At the PBE level, NaYbSe2 (space group R-3m) (-1% uniaxial strain along [1-100]) (remark: 4f levels left out) shows a computed minimum direct energy gap of 2.889 eV.
At the HSE06@PBE level, Sn2Cs2BrCl5 (space group I4/mmm) shows a computed minimum direct energy gap of 1.117 eV.
According to HSE06@PBE, ordered Sn0.75Si0.25Se2 (space group P-3m1) (ε_biax = -2.25% in the (0001) plane) has a computed minimum direct energy gap of 1.254 eV.
At the PBEsol level, a free-standing 2D crystal of InSbSeTe2 shows a computed minimum direct energy gap of 0.863 eV.
According to PBE+D3, AlBNP (space group P-6m2) (remark: doubtful: the gap is so narrow that the bands may be crossed or inverted) has a computed minimum direct energy gap of 0.461 eV.
At the LDA level, a sheet of In4Se3S shows a computed minimum direct energy gap of 1.371 eV.
According to PBE, a sheet of AlN has a computed minimum direct energy gap of 3.619 eV.
At the HSE06 level, ScInN2 (space group P4/mmm) shows a computed minimum direct energy gap of 2.064 eV.
At the PBE+D2 level, LiH (space group Fm-3m) shows a computed minimum direct energy gap of 2.838 eV.
According to PBE0@PBE, Ge2SiN4 (space group R3m) has a computed minimum direct energy gap of 3.890 eV.
According to HSE06@PBE, cadmium telluride (space group P6422) has a computed minimum direct energy gap of 0.894 eV. Experimentally, CdTe (cubic, F-43m) has a band gap of 1.44 eV (direct).
According to r2SCAN+rVV10, a free-standing 2D crystal of ZrSSe has a computed minimum direct energy gap of 1.564 eV.